Calculations on the reaction GeCl4(g) + H* → GeCl3* + HCl(g) (exchange with a surface group; the two bonds swap partners) at a surface Si atom on Si(111) surface covered with adsorbed hydrogen (in-plane supercell area 1.15 nm²) with HSE06-D3(BJ)//r²SCAN+rVV10 (remark: not checked against measurements) yield a ΔE‡ (from the adsorbed state) of 2.23 eV, a ΔETS with reactants at infinite separation as reference of 1.80 eV, an Ea,rev (from adsorbed products) of 2.48 eV and an energetic span of the reaction path, desorption included (largest rise from any state to a later one) of 2.23 eV.
Calculations on the reaction B-N-H* + BCl3 → B-N-BCl2* + HCl (next cycle's ligand exchange; following N-H* + BCl3 → N-BCl2* + HCl and then N-BCl2* + NH3 → N-BCl(NH2)* + HCl and then N-BCl(NH2)* + NH3 → N-B(NH2)2* + HCl; the grafted B is bonded to one NH of the surface) on (0001)-oriented beta-Si3N4 with surface concentrations of 6.0 NH2/nm2 and 6.0 NH/nm2 (A_cell = 1.50 nm²) with rev-vdW-DF2//r²SCAN+rVV10 (remark: r2SCAN+rVV10 missed its lab check on barriers) yield an intrinsic activation energy (adsorbed state to transition state) of 0.31 eV, a saddle-point energy relative to the reactant asymptote of -1.19 eV, an activation barrier for the reverse reaction, starting from the adsorbed products of 0.24 eV and an overall barrier for reaction and desorption, taken as the largest uphill energy difference from any earlier to any later state of 0.84 eV.
Calculations on the reaction NH3 → NH2* + H* (dissociative adsorption) on uncovered MgO(100) surface (in-plane supercell area 1.41 nm²) with RPBE//r²SCAN+rVV10 (remark: r2SCAN+rVV10 missed its lab check on barriers; the products lie above the transition state; the saddle covers only part of the step; the saddle may be that of another motion) yield an Ea (relative to the path's starting point) of -0.01 eV and a ΔETS with reactants at infinite separation as reference of 0.05 eV.
With rev-vdW-DF2//r²SCAN+rVV10, we obtain for the reaction H2O(g) → OH* + H* (dissociative adsorption) at two atoms of one trimer (bare As and bare As) on clean GaAs (111)B substrate with the (2×2) surface structure (in-plane supercell area 1.66 nm²) (remark: r2SCAN+rVV10 missed its lab check on barriers) a ΔE‡ (from the adsorbed state) of 2.33 eV, a ΔETS with reactants at infinite separation as reference of 2.12 eV and an overall activation energy, largest rise from any state to a later one of 2.33 eV.
Calculations on the reaction H* + H* → H2(g) (recombinative desorption) at two bonded surface atoms (In-H and Sb-H) on otherwise uncovered (110) surface of InSb (in-plane supercell area 1.80 nm²) with rev-vdW-DF2//r²SCAN+rVV10 (remark: r2SCAN+rVV10 missed its lab check on barriers) yield an activation energy barrier (Ea) of 1.02 eV and an Ea,rev (from adsorbed products) of 1.51 eV.
Calculations on the etch step *OH + *OH → *O + H2O(g) (H2O forming from OH and a neighbouring OH; once the site has reacted with 2 HBr) on bare IrO2(110) (1.20 nm² cell) with rev-vdW-DF2//r²SCAN+rVV10 (remark: not checked against measurements; the initial surface may have a lower form) yield a forward activation energy of 2.49 eV and a reverse activation barrier relative to the adsorbed products of 1.13 eV.
Calculations on the reaction PHC(CH3)3* → PH* + H* + CH2C(CH3)2(g) (β-hydride elimination; the group's β H atom goes to a surface Sb atom that is three or more bonds from its site) at two bonded surface atoms (Ga-PHC(CH3)3 and Sb-H) on otherwise uncovered (110) surface of GaSb (in-plane supercell area 1.58 nm²) with HSE06-D3(BJ)//r²SCAN+rVV10 (remark: not checked against measurements; a lower path may exist) yield an Ea (relative to the path's starting point) of 2.99 eV, an Ea,rev (from adsorbed products) of 0.13 eV and an energetic span of the reaction path, desorption included (largest rise from any state to a later one) of 3.28 eV.
With RPBE//r²SCAN+rVV10, we obtain for the etch step Cl2(g) → Cl (on a further H) + Cl (on the site's own Ge and its neighbour Ge), with the surface's Ge-Ge (the named bond) and Ge-Ge and Ge-H parted, which frees HCl (the first reaction of Cl2 near the Ge-Ge back bond of (*Ge)(*GeH)GeCl2; once the site has reacted with 1 HCl) on Ge(110) with one H on each top Ge atom (1.36 nm² slab cell) (remark: r2SCAN+rVV10 missed its lab check on barriers; a lower path may exist; another bond may react more easily) a barrier height measured from the adsorbed state of 0.38 eV, a saddle-point energy relative to the separated reactants of 0.46 eV, an activation energy of the reverse reaction of 1.94 eV and an overall energy barrier (largest energy rise from any state to any later state) of 0.46 eV.
With RPBE//r²SCAN+rVV10, we obtain for the reaction O-WCl4* + ZnEt2 → O-WEtCl3* + ZnEtCl (ligand swap with a co-reactant; following O-H* + WCl5 → O-WCl4* + HCl; the grafted W is bonded to one O and one OH of the surface) on α-cristobalite SiO2(101) surface with a single-silanol density of 4.9 nm⁻² (in-plane supercell area 1.63 nm²) (remark: not checked against measurements) a ΔE‡ (from the adsorbed state) of 0.13 eV, a ΔETS with reactants at infinite separation as reference of 0.59 eV, an Ea,rev (from adsorbed products) of 0.84 eV and an energetic span of the reaction path, desorption included (largest rise from any state to a later one) of 0.59 eV.
Calculations on the reaction Cl* + H* → HCl(g) (recombinative desorption) at two top atoms that face each other across a trough (Al-Cl and Sb-H) on otherwise uncovered (110) surface of AlSb (in-plane supercell area 1.61 nm²) with HSE06-D3(BJ)//r²SCAN+rVV10 (remark: r2SCAN+rVV10 missed its lab check on barriers; a lower path may exist; no saddle was found) yield an activation energy barrier (Ea) of 1.39 eV.
With ωB97M-V//r²SCAN+rVV10, we obtain for the reaction OH* + H2O2 → OOH* + H2O (surface group's replacement) on hydroxylated anatase TiO2(001) (4.7 terminal OH nm⁻²) (in-plane supercell area 1.28 nm²) (remark: not checked against measurements; a higher saddle may lie on the way) a ΔE‡ (from the adsorbed state) of 0.67 eV, a ΔETS with reactants at infinite separation as reference of -0.07 eV, an Ea,rev (from adsorbed products) of 0.53 eV and an energetic span of the reaction path, desorption included (largest rise from any state to a later one) of 0.76 eV.
Calculations on the reaction CH3Cl(g) → CH3* + Cl* (dissociative adsorption; CH3 goes to the C atom and Cl to the Si atom) at two bonded surface atoms (bare Si and bare C) on (11-20) surface of 4H-SiC with H adsorbed on the remaining sites (A_cell = 1.07 nm²) with HSE06-D3(BJ)//r²SCAN+rVV10 (remark: r2SCAN+rVV10 missed its lab check on barriers; its electronic state is in doubt) yield an intrinsic activation energy (adsorbed state to transition state) of 0.98 eV, a saddle-point energy relative to the reactant asymptote of 0.19 eV and an activation barrier for the reverse reaction of 3.94 eV.